Calculated properties

* ordered Mg0.5Zn0.5Se in P-4m2, tetragonal, W on the Zn site, atomically ordered alloy: DD-RSH-CAM (remark: spin-orbit coupling matters here, and is left out; less sure for a partly filled d or f shell) (2+/1+) level relative to the valence band maximum 1.60 eV, (2+/1+) level's depth below the conduction band minimum 2.15 eV, (1+/0) level relative to the valence band maximum 2.43 eV, donor ionization energy (1+/0) 1.32 eV, acceptor ionization energy (0/1-) 3.25 eV, (0/1-) level's depth below the conduction band minimum 0.50 eV
* A-La2O3, Sn on the La site, spin state with total moment 0 μB for defect charge +1 and 1 μB for defect charge 0, metastable form of the defect at charge +1: DD-r²SCAN (remark: one charge is never the lowest (negative U)) (1+/0) level relative to the valence band maximum 3.29 eV, donor ionization energy (1+/0) 2.74 eV
* GaAs, As-on-Ga antisite neighboring Zn on the Ga site, lowest-energy structure taken separately for each charge: HSE06 (1+/0) level relative to the valence band maximum 0.73 eV, ∂(ε(+1/0) − E_VBM)/∂P 16 meV/GPa, pressure coefficient of the (+1/0) transition level relative to the conduction band, as depth below the CBM 101 meV/GPa
* C on Te's site beside a vacancy of Te across the layer in free-standing monolayer 2H-MoTe2: r²SCAN+rVV10 + SOC (remark: such values missed their lab check) (1+/0) level relative to the valence band maximum -0.25 eV, donor ionization energy (1+/0) 1.29 eV, vacuum-aligned ε(+1/0) -5.20 eV, acceptor ionization energy (0/1-) 0.91 eV, (0/1-) level's depth below the conduction band minimum 0.13 eV, vacuum-aligned ε(0/-1) -4.04 eV
* Si, substitutional Bi neighboring the F interstitial, total spin moment of 0 μB in the +2 charge state and 1 μB in the +1 charge state: HSE06 (remark: one charge is never the lowest (negative U); the pair isn't bound at some charges) (2+/1+) level relative to the valence band maximum 0.78 eV, (2+/1+) level's depth below the conduction band minimum 0.36 eV
* MgO, Mg vacancy defect, total spin moment of 2 μB in the 0 charge state and 1 μB in the -1 charge state: HISS (remark: this method missed its lab check) acceptor ionization energy (0/1-) 1.30 eV, (0/1-) level's depth below the conduction band minimum 6.51 eV
* zinc-blende InP in F-43m, Ir on In's site, in its lowest form at each charge: HSE06 (remark: the spin is unsure) (1+/0) level relative to the valence band maximum 0.67 eV, ∂(ε(+1/0) − E_VBM)/∂P -8 meV/GPa, pressure coefficient of the (+1/0) transition level relative to the conduction band, as depth below the CBM 97 meV/GPa
* tetragonal SrTiO3, Cu on the Ti site, total spin moment of 2 μB in the -1 charge state and 1 μB in the -2 charge state: HSE06 (remark: depends on the cell's size; may include a distortion of the host itself) (1-/2-) level relative to the valence band maximum 1.24 eV, (1-/2-) level's depth below the conduction band minimum 2.11 eV
* isolated Co atom dissolved in a-SiO2 (OH:Si = 1:6), ensemble mean over amorphous models, lowest-energy site in each: DD-PBE0 on r²SCAN geometries (remark: not checked against measurements; the glass is a bond-switching model) (2+/0) level relative to the valence band maximum 5.79 eV
* α-Si3N4, Ce on the Si site, Wyckoff 6c, CN = 4 (N), d_avg = 1.74 Å: HSE06 (remark: less sure for a partly filled d or f shell; the carriers may be the host's own; a charge may not be stable; the host's gap may be too narrow; not checked against measurements) (2+/0) level relative to the valence band maximum 0.98 eV, (2+/0) level's depth below the conduction band minimum 5.15 eV
* zinc-blende GeSi in F-43m, Nb on Si's site: DD-RSH-CAM (remark: less sure for a partly filled d or f shell; a charge may not be stable) (1+/0) level relative to the valence band maximum 0.18 eV, donor ionization energy (1+/0) 0.82 eV, acceptor ionization energy (0/1-) 0.38 eV, (0/1-) level's depth below the conduction band minimum 0.63 eV
* rutile SnO2 in P4_2/mnm, tetragonal, Ni on the Sn site, lowest-energy structure taken separately for each charge: DD-r²SCAN (remark: the spin is unsure; not checked against measurements) acceptor ionization energy (0/1-) 1.54 eV, ∂(ε(0/-1) − E_VBM)/∂P 38 meV/GPa, pressure coefficient of the (0/-1) transition level relative to the conduction band, as depth below the CBM 16 meV/GPa
* an adatom of F on free-standing monolayer WS2 (2H) under 2% biaxial compression: rev-vdW-DF2 (remark: such values missed their lab check) (1+/0) level relative to the valence band maximum 0.11 eV, donor ionization energy (1+/0) 1.77 eV, vacuum-aligned ε(+1/0) -5.74 eV, acceptor ionization energy (0/1-) 0.78 eV, (0/1-) level's depth below the conduction band minimum 1.10 eV, vacuum-aligned ε(0/-1) -5.07 eV
* baddeleyite-type HfO2, Si on the Hf site neighboring W on the Hf site, lowest-energy structure taken separately for each charge: DD-r²SCAN (remark: not checked against measurements) (2+/1+) level relative to the valence band maximum 3.52 eV, ∂(ε(+2/+1) − E_VBM)/∂P 17 meV/GPa, pressure coefficient of the (+2/+1) transition level relative to the conduction band, as depth below the CBM -9 meV/GPa
* quartz (SiO2) in P3_221, trigonal, S on the O site neighboring the H interstitial, lowest-energy structure taken separately for each charge: DD-r²SCAN (remark: not checked against measurements) (1+/1-) level relative to the valence band maximum 6.75 eV, ∂(ε(+1/-1) − E_VBM)/∂P 61 meV/GPa, pressure coefficient of the (+1/-1) transition level relative to the conduction band, as depth below the CBM 68 meV/GPa
* B3 AlP, Pd interstitial: DD-RSH-CAM (remark: a lower state may be missing; less sure for a partly filled d or f shell; a charge may not be stable; this method missed its lab check) (2+/1+) level relative to the valence band maximum 0.10 eV, (2+/1+) level's depth below the conduction band minimum 2.39 eV, (1+/0) level relative to the valence band maximum 0.29 eV, donor ionization energy (1+/0) 2.20 eV